* Fe3TiSb2(PO4)6 in P1: r2SCAN+U magnetization M 0.1 μ_B/atom
* La2FeSi2 in C2/m: DFT-r2SCAN magnetization M 0.0 μ_B/atom
* GdKO2 in P6_3/mmc: DFT-r2SCAN magnetization M 0.0 μ_B/atom
* CrMnSr2O6 in Fm-3m: r2SCAN+U magnetization M 0.1 μ_B/atom
* AlMn8CrTa2 in Cm: DFT-r2SCAN magnetization M 0.0 μ_B/atom
* MnInTaO6 in P42nm: r2SCAN+U magnetization M 0.0 μ_B/atom
* Pd9CoCr2 in P4/mmm: DFT-r2SCAN magnetization M 0.0 μ_B/atom
* Zn3CdFr2F12 in R-3m: DFT-r2SCAN magnetization M 0.1 μ_B/atom